{"compound": "Pb6Se5Te", "space_group": "C2/m, monoclinic", "system": "neutral Se vacancy (site 1 of 3), 36-atom supercell", "method": "TASK", "calculated E_gap (HOMO-LUMO) [eV]": 0.200}
{"compound": "chalcopyrite zinc tin arsenide", "system": "Mn-for-Sn substitution, substitution level 1/10", "method": "PBEsol", "calculated E_gap (HOMO-LUMO) [eV]": 0.000}
{"compound": "chalcopyrite cadmium germanium arsenide", "system": "Ru-for-Cd substitution, substitution level 1/10", "method": "PBEsol", "calculated E_gap (HOMO-LUMO) [eV]": 0.000}
{"compound": "delafossite copper gallium oxide", "space_group": "R-3m, rhombohedral", "system": "Mo-for-Ga substitution, 25% Mo-doped", "method": "AM05", "calculated E_gap (HOMO-LUMO) [eV]": 0.000}
{"compound": "ordered HfSe1.25Te0.75", "space_group": "Pm, monoclinic", "system": "neutral Hf vacancy (next to 3 Se and 3 Te), 24-atom supercell", "method": "r2SCAN+D3(BJ)", "calculated E_gap (HOMO-LUMO) [eV]": 0.000, "calculated widest gap in the density of states around EF [eV]": 0.208}
{"compound": "ZnSnSe2", "space_group": "Pmmn, orthorhombic", "system": "neutral Sn antisite on the Zn site, 32-atom supercell", "method": "LDA", "calculated E_gap (HOMO-LUMO) [eV]": 0.000}
{"compound": "BiInO4", "space_group": "P2/c, monoclinic", "system": "neutral In antisite on the Bi site, 24-atom supercell", "method": "PBEsol", "calculated E_gap (HOMO-LUMO) [eV]": 0.000}
{"compound": "Al3In4As2Sb5", "space_group": "Cm, monoclinic", "method": "AM05", "calculated E_gap (HOMO-LUMO) [eV]": 0.000}
{"compound": "SnInI3", "space_group": "Cmcm, orthorhombic", "system": "S-for-I substitution (site 2 of 2), substitution level 1/18", "method": "PBEsol", "calculated E_gap (HOMO-LUMO) [eV]": 0.135}
{"compound": "Ga4In3P4As3", "space_group": "R3m, rhombohedral", "system": "Sn-for-P substitution (next to 4 In), substitution level 1/12", "method": "LDA", "remark": "doubtful: the moment doesn't fit the electron count, so bands are partly filled on this k-mesh", "calculated E_gap (HOMO-LUMO) [eV]": 0.000}
{"compound": "Pt4HfS4Se6", "space_group": "C2/m, monoclinic", "system": "neutral Se vacancy (site 1 of 3), 30-atom supercell", "method": "vdW-DF-C09", "calculated E_gap (HOMO-LUMO) [eV]": 0.081}
{"compound": "Al5Ga3As3Sb5", "space_group": "Cm, monoclinic", "system": "S-for-As substitution (site 1 of 3), substitution level 1/9", "method": "r2SCAN", "calculated E_gap (HOMO-LUMO) [eV]": 0.000}
{"compound": "MgAl2O4", "space_group": "Cmcm", "system": "Te substituting for Mg, 1 in 6", "method": "PBEsol", "calculated E_gap (HOMO-LUMO) [eV]": 1.984}
{"compound": "Pt3TiSSe7", "space_group": "Cm, monoclinic", "system": "Sb-for-Pt substitution (site 3 of 3), substitution level 1/6", "method": "r2SCAN+D3(BJ)", "calculated E_gap (HOMO-LUMO) [eV]": 0.000}
{"compound": "ordered Ge2.75Si0.25C", "space_group": "Pm, monoclinic", "system": "neutral Ge vacancy (site 7 of 11), 48-atom supercell", "method": "HSE06", "calculated E_gap (HOMO-LUMO) [eV]": 0.000}
{"compound": "In5P2AsSb2", "space_group": "Cm", "method": "r2SCAN+D3(BJ)-ATM", "calculated E_gap (HOMO-LUMO) [eV]": 0.000}
{"compound": "Al2SSe2", "space_group": "I41md", "system": "Sb substituting for S, 1 in 6", "method": "HSE06", "calculated E_gap (HOMO-LUMO) [eV]": 1.490, "net magnetic moment of the simulation cell (spin only) [Bohr magnetons]": 1, "maximum local spin moment [Bohr magnetons]": 0.523}
{"compound": "Ga3In2As3Sb2", "space_group": "Cm, monoclinic", "system": "neutral As vacancy (next to 3 Ga and 1 In), 30-atom supercell", "method": "HSE06", "calculated E_gap (HOMO-LUMO) [eV]": 0.000}
{"compound": "Ga3BNP3", "space_group": "Amm2, orthorhombic", "system": "neutral Ga vacancy (next to 1 N), 32-atom supercell", "method": "PBEsol", "calculated E_gap (HOMO-LUMO) [eV]": 0.000}
{"compound": "TaVO4", "space_group": "P2/c, monoclinic", "system": "neutral O vacancy (next to 1 Ta and 2 V), 24-atom supercell", "method": "HSE06", "calculated E_gap (HOMO-LUMO) [eV]": 1.192, "net magnetic moment of the simulation cell (spin only) [Bohr magnetons]": 8, "maximum local spin moment [Bohr magnetons]": 1.710}
{"compound": "LiSbS", "space_group": "P21/m", "system": "Bi substituting for S, 1 in 8", "method": "optB88-vdW", "calculated E_gap (HOMO-LUMO) [eV]": 0.000}
{"compound": "Cd2CaCs2O4", "space_group": "C2/m, monoclinic", "system": "N-for-O substitution (6-fold site), substitution level 1/12", "method": "LDA", "calculated E_gap (HOMO-LUMO) [eV]": 0.152}
{"compound": "In3AsSb2", "space_group": "P3m1, trigonal", "system": "neutral Sb vacancy (site 4 of 4), 36-atom supercell", "method": "r2SCAN", "calculated E_gap (HOMO-LUMO) [eV]": 0.000}
{"compound": "Ga3InAsSb3", "space_group": "Pmm2, orthorhombic", "system": "neutral Ga vacancy (site 2 of 3), 32-atom supercell", "method": "r2SCAN", "calculated E_gap (HOMO-LUMO) [eV]": 0.000}